## reaction AlH<sub>3</sub>Cl* + NiCl* → AlH<sub>2</sub>Cl* + NiHCl* on the Al-terminated NiAl(100) surface
harmonic transition-state theory on RPBE//rev-vdW-DF2 results
base-10 logarithm of the per-site forward rate constant in s⁻¹ at 200 °C and unit coverages: 6.4
base-10 logarithm of the per-site forward rate constant in s⁻¹ at 300 °C and unit coverages: 7.6
base-10 logarithm of the per-site forward rate constant in s⁻¹ at 400 °C and unit coverages: 8.5
log₁₀(k_−1/s⁻¹), reverse step, per site with θ = 1 for each reacting adsorbate, T = 300 °C: 5.9

## monoclinic hafnium dioxide, manganese replacing hafnium, charge -2, 5 unpaired electrons, no free-carrier scattering, 1e20 defects/cm³, averaged over directions
HSE06 (partly with r2SCAN force constants) + T-matrix and Boltzmann transport results
remark: the same calculation in r2SCAN missed its lab check on dopants that give free carriers; the defect's scattering is probably a little low; leaves out scattering by the defect's spin or reorientation; the host's anharmonic force constants fit less well than usual
lattice thermal conductivity κ<sub>L</sub> at 200 K: 17.4 W/(m K)
lattice thermal conductivity κ<sub>L</sub> at 400 K: 8.69 W/(m K)
lattice thermal conductivity κ<sub>L</sub> at 600 K: 5.99 W/(m K)

## amorphous In-Ga oxide (In:Ga = 1:1), O atom (neighbours Ga at 1.84 Å (which has 4 O), In at 2.09 Å (5 O), Ga at 2.19 Å (5 O)), defect-free, quenched sample 8, 1 eV broadening, energy scale calibrated to ZnO's measured peak
LAK with a full core hole on r2SCAN geometries results
remark: such values missed their lab check; a learned potential made the glass
photon energy at which the O K-edge absorption cross section first reaches 0.25 Mb: 531.42 eV
center of gravity of the O K-edge absorption from 528 to 548 eV: 538.73 eV
1st peak energy in O K-XANES (of 5 peaks): 533.8 eV
E<sub>peak</sub> (O K-edge XAS, 2nd of 5 peaks): 535.7 eV
E<sub>peak</sub> (O K-edge absorption, peak 3 of 5): 538.0 eV
energy position of peak 4 of 5 in the O K-edge X-ray absorption near-edge structure: 540.4 eV

## non-crystalline InGaZnO<sub>4</sub> carrying 6.9 OH per nm² of surface, surface Ga atom (bonded to 4 O, and to N of the adsorbate; 1.1 Å below the adsorbate-free surface's top heavy atom) beside the adsorbed product of the step O-Ga(NMe2)2* + H2O → O-Ga(NMe2)(OH)* + HNMe2 (earlier: Ga(NMe2)3 monomer binds at O-H and loses NMe2 as HNMe2), coverage 0.86 per nm²
PBEsol ΔSCF on r2SCAN+rVV10 geometries results
remark: its lab check passed, but had no case like this; one small patch, and a learned potential made the glass; the surface is metastable, as it has a lower form; its calibration, in a metal, may not carry over; the product may have lower forms
Ga 2p3/2 core ionization energy (relative to the vacuum level of the surface with no adsorbate, calibrated using one experimental peak): 1121.78 eV

## transition state in the aqueous cleavage of the Si-O bond of SiH(CH3)2-OSiH3 (a cluster model of a silylated oxide or low-k film) by HF with H3O⁺, 3 further explicit waters, etchant at 1 mol/L, its parts already together, direct path with no adduct; at this point: Si-F forms, Si-O breaks and 2 H transfers
B3LYP-D4/C-PCM results
interatomic distance r(Si-O) for the bond to the departing group: 1.846 angstrom
imaginary frequency magnitude: 205 cm-1
forming Si–F bond distance: 2.020 angstrom
entering group–reaction centre–leaving group angle: 172 °

## Re-doped 2H-WSe<sub>2</sub> (P63/mmc) with 2% of W sites substituted (3.2×10²⁰ cm⁻³), bulk layered crystal, periodic array of neutral dopants, at the undoped r2SCAN+rVV10 lattice, site symmetry mm2, no spin-orbit coupling
TASK on r2SCAN+rVV10 geometries results
remark: not checked against measurements; another form is close in energy, and other methods may prefer it
VBM shift upon doping, with host-core alignment: -0.014 eV
unfolded spectral weight of the valence band maximum: 99 %
proportion of the VBM wavefunction residing on Re: 1.6 %
valence-band-edge spin splitting ΔE<sub>v</sub> (minority − majority): 0.018 eV
change in CBM energy due to doping, with the host atom cores as reference: -0.011 eV
conduction-band-edge spectral weight after doping: 73 %

## zircon (ZrSiO<sub>4</sub>), fluorine replacing oxygen, net spin 0 μB at charge +1 and 1 μB at charge 0
DD-r2SCAN results
remark: one charge is never the lowest (negative U)
charge-state transition level (+/0) referenced to the VBM: 6.43 eV
charge-state transition level (+/0) under the CBM: 1.25 eV

## sapphire (aluminium oxide), defect pair of fluorine replacing oxygen and hafnium replacing aluminum, charge +1, spin 1/2, about C1 symmetry, nucleus: F with 2 Al at 1.77 to 1.96 Å and 1 Hf at 2.10 Å, part of the defect, 2.1 Å from the atom with the most spin
PBEsol on HSE06 geometries results
remark: in a test radical the isotropic part was over 25% off the all-electron value
¹⁹F isotropic hyperfine interaction A<sub>iso</sub>: 342 MHz
¹⁹F axial hyperfine parameter (A∥ − a<sub>iso</sub>)/2: 83.6 MHz